Calculated properties

| Compound | Space group | Functional | Crystal density [g/cm^3] | Nearest-neighbor distance averaged over all atoms [Å] | Cell length a [Å] | Average distance from the S site to its 2 nearest neighbors [Å] |
|---|---|---|---|---|---|---|
| FePb2TaS6 | Fm-3m | PBE | 6.413 | 2.572 | 9.560 | 2.390 |